Simulation summary

According to DFT (PBEsol), Pd6Co2FeMn [P2_1/m] has a ⟨d⟩ from the Pd site to its 12 NNs of 2.680 Å.